Computed values

## Br4Cs2F2V (space group I4/mmm, No. 139)
GGA-PBEsol results
total magnetic moment per atom: 0.11 μB/atom

## MgZnIn (space group P-6m2)
GGA-PBEsol results
elastic tensor component C13: 35.50 GPa
elastic tensor component C33: 56.21 GPa
elastic tensor component C44: 6.20 GPa
polycrystalline Poisson's ratio ν (Hill average): 0.437
isotropic aggregate VP: 3.274 km/s
isotropic aggregate VS: 1.094 km/s